HfO2 (amorphous, 6.7 surface OH per nm²), surface Hf atom (bonded to 6 O, and to F of the adsorbate; 1.8 Å below the adsorbate-free surface's top heavy atom) beside intact adsorbed TiF4, coverage 0.84 per nm²
functional: r2SCAN on r2SCAN+rVV10 geometries
remark: one small patch, and a learned potential made the glass; partly dissociated, with a bond stretched by over 18%; a bond of the surface opens
Bader charge of Hf (ground state): 2.68 e
Bader charge of Hf (with the core hole, counting its charge): 2.84 e

solid Mn(hfac)2(C3H6O)2 (C3H6O has SMILES CC(C)=O), molecular crystal, space group Cc, an ordered model of a disordered crystal
functional: rev-vdW-DF2
density: 1.798 g/cm³
lattice constant along the unique axis: 13.034 Å
lowest optical phonon wavenumber at Γ: 16 cm-1

silicon (111) terminated atop every surface silicon atom by hydrogen, with 5.2 hydrogen per nm² exchanged for fluorine, one impact of a neutral 25 eV Ar atom, incident along the normal, aimed at a point 0.1 Å from the highest Si atom, on a line that passes 0.10 Å from H 1.5 Å above the top and 0.10 Å from Si at the top, slab at 0 K, depths below the host's highest atom, negative above it
functional: r2SCAN molecular dynamics
remark: one trajectory, not a mean
distance from the projectile to its nearest atom (at 35.3 fs): 1.96 Å
distance from the projectile to its nearest atom (at 46.9 fs): 2.00 Å
distance from the projectile to its nearest atom (at 114.7 fs): 3.20 Å
distance from the projectile to its nearest atom (at 195.7 fs): 2.86 Å
distance from the projectile to its nearest atom (at 249.7 fs): 3.21 Å
distance from the projectile to its nearest atom (at 291.7 fs): 3.81 Å

Ta-doped Σ7(111) twist grain boundary in fcc Cu, substituting on the most compressed Cu site, one solute atom per 1.16 nm²
functional: r2SCAN meta-GGA
remark: this method missed its lab check
segregation energy from a substitutional site in bulk Cu (negative if bound): -0.17 eV

tetragonal (P42/nmc) HfO2 with Ca on 3.12% of the cation sites and Ta on 6.25% of the cation sites, stress-free, one quasi-random Hf29Ta2CaO64 cell
functional: HSE06 on r2SCAN+rVV10 geometries
remark: not checked against measurements; the tetragonal cell is distorted, and is tetragonal only on average
calculated band gap (counting any defect levels): 5.43 eV

the gas-phase dissociation Hf(NH2)(NMe2)⁺ → Hf(NH2) + NMe2⁺ (rearranged)
functional: ωB97M-V//ωB97X-D3(BJ)
remark: not checked against measurements
dissociation energy at 0 K: 3.52 eV

beta-Si3N4 in No. 176, Pd_Si defect, charge -3, spin 1/2, about C1 symmetry, nucleus: N with 2 Si at 1.63 to 1.65 Å and 1 Pd at 2.01 Å, 2.01 Å from the atom with the most spin
functional: PBEsol on HSE06 geometries
isotropic ¹⁴N hyperfine coupling a: 7.25 MHz
axial ¹⁴N hyperfine coupling b (A∥ = a + 2b): 2.50 MHz
quadrupole coupling eQVzz/h of ¹⁴N: -1.57 MHz
net spin on the atom (in its Voronoi cell): 0.055 electrons

α-quartz SiO2(10-10) hydroxylated with 7.6 vicinal silanols per square nanometre, reaction O-H* + AlMe3 → O-AlMe2* + CH4 (first ligand exchange), 1.31 nm² cell
functional: HSE06-D3(BJ)//r2SCAN+rVV10
remark: r2SCAN+rVV10 missed its lab check on barriers
activation barrier (from the adsorbed state): 0.51 eV
transition-state energy (relative to the separated reactants): -0.63 eV
reverse barrier (from the adsorbed products): 2.26 eV

amorphous Ga-Zn oxide (Ga:Zn = 2:1), O atom (bonded to 2 Ga and 1 Zn; 2.87 Å from the defect) at an O vacancy (charge +2; the missing O was bonded to 2 Ga and 1 Zn; nearest metals Zn at 2.4 Å, Ga at 2.5 Å, Ga at 2.8 Å, Ga at 2.9 Å and Zn at 3.3 Å)
functional: LAK on r2SCAN geometries
remark: such values missed their lab check; a learned potential made the glass
quadrupole coupling C_Q of ¹⁷O: 5.37 MHz

aqueous Ta-O scission with F⁻ as the etching species (TaO(OH)2-OTaO(OH)2 cluster for Ta2O5), 2 further explicit waters, etchant at 1 mol/L, a path on which the metal first binds the new group
functional: PBE0-D3(BJ)/SMD//B3LYP-D4
remark: this method missed its lab check; rough, as its top isn't a saddle; the metal has fewer neighbors than in many solids, so may react far more easily than its film; the metal may hold too few waters; ωB97M-V's barriers on metals are below measured ones; forms with a further bridge, which can be much lower, were left out
Gibbs energy barrier at 25 °C (largest rise from the reactants or any minimum reached first): 36.3 kJ/mol
log10 of the Eyring rate per bond in s⁻¹ (25 °C, 1 mol/L of etchant): 6.4

HfO2 on Si(001) with a nitrided SiO2 interfacial layer, O atom (bonded to 2 Si at 1.64 to 1.66 Å with an angle of 139°; 2.0 Å from the defect's centre; 0.1 Å into the Si from the Si/SiO2 interface at the channel's lower face) at a Si dangling bond (backed by two Si and one O) with added F (charge 0; 0.2 Å into the amorphous SiO2 from the Si/SiO2 interface at the channel's lower face) in a stack
functional: HSE06 ΔSCF
remark: atoms' shifts narrowly missed their lab check; one small model of the interface; includes this model's interface dipole
core-level O 1s binding-energy shift (relative to the mean line inside the amorphous SiO2 on the channel's upper face without the defect): -0.74 eV

Re in P63/mmc, in tension along [2-1-10], other stresses relaxed
functional: r2SCAN meta-GGA
remark: in r2SCAN the structure is unstable, or nearly so, even before it's strained; the structure may change to another form before the highest stress
true tensile stress (at 15.6% tensile strain): 20.7 GPa
true tensile stress (at 16.2% tensile strain): 20.2 GPa
true tensile stress (at 17.5% tensile strain): 18.6 GPa

SiCl4(ads) → SiCl3(ads) + Cl(ads) on Mo3Si(110) (Si termination, F precoverage 14.8 nm⁻²), 1.35 nm² cell
functional: optB88-vdW//rev-vdW-DF2
remark: the same calculation in rev-vdW-DF2 missed its lab check on clean surfaces' barriers; the surface itself rearranges; the layer has a lower arrangement that the search missed; the barrier may be too high, as the path starts above the reactants' lowest state; the layer rearranges into a higher form than its reference, and a lower one may exist; may include a further rebuilding of the surface; no saddle was found on the path
energy of the proposed path's top above the adsorbed reactant: 2.18 eV

BAs in F-43m, interstitial O at the As core of the 90° Shockley partial, Burgers vector 1/6⟨112⟩, line along ⟨110⟩, glide plane (111), core structure: glide set, with the double-period reconstruction, one defect per 13.5 Å of line
functional: HSE06 on r2SCAN geometries
remark: not checked against measurements; includes the potential of a charged line, which depends on the cell
transition level above the bulk valence band (0/-2, at the core): 0.83 eV

amorphous indium-zinc oxide (5:1 In:Zn), In atom (neighbours O at 2.08, 2.09, 2.13 and 2.17 Å; H at 2.24 Å; nearest metal Zn at 3.12 Å; 2.11 Å from the defect) at an O vacancy with one H 2.3 Å away (charge 0; as H on metal; the missing O was bonded to 3 In; the metals nearest to the vacant site are In at 1.9 Å, In at 2.1 Å, In at 2.2 Å, In at 2.9 Å and In at 3.3 Å)
functional: HSE06 on r2SCAN geometries
remark: a learned potential made the glass; it may ionize in a larger cell; this form is never the stable one in HSE06
net s spin on the atom (in its PAW sphere): 0.041 electrons
net p spin on the atom (in its PAW sphere): 0.036 electrons
net d spin on the atom (in its PAW sphere): 0.010 electrons

amorphous In-Ga-Zn oxide (In:Ga:Zn = 4:1:1), O atom (of a hydroxyl; neighbours Ga at 1.94 Å (which has 4 O), In at 2.20 Å (3 O), In at 2.32 Å (6 O); H at 1.019 Å; 1.02 Å from the defect) at interstitial H (charge -1; as a hydroxyl; nearest metals Ga at 2.5 Å, Ga at 2.5 Å, In at 2.6 Å, In at 2.7 Å and In at 2.8 Å)
functional: r2SCAN ΔSCF
remark: a learned potential made the glass; the structure isn't a minimum in HSE06; metals trap two of the electrons, and in HSE06 such forms are almost never as stable as charge +1; without the cell's charged background, about 0.2 eV higher per unit of positive charge
core-level O 1s binding-energy shift (relative to its element's mean in the defect-free film): 1.97 eV